Calculated properties

Calculations on a native oxygen interstitial complexed with hafnium at the indium position in InGaZnO4 [P2/m, monoclinic] (Ga and Zn ordered in rows, charge 0, spin 1/2, on the In site with 6 O at a mean 2.19 Å, about Cs symmetry, nucleus: O with 1 O at 2.02 Å, 1 Zn at 2.07 Å, 1 Hf at 2.08 Å and 1 In at 2.08 Å, part of the defect and with the most spin, mean of 2 alike) with DD-PBE0 on HSE06 geometries (remark: this charge is never the stable one) yield an isotropic hyperfine interaction with the oxygen-17 nucleus of -63.7 MHz, an anisotropic part b of the ¹⁷O hyperfine interaction (A∥ = a_iso + 2b) of -82.0 MHz, a ¹⁷O quadrupolar coupling constant CQ of -5.47 MHz and an integrated spin magnetization in the atom's Voronoi volume of 0.488 electrons.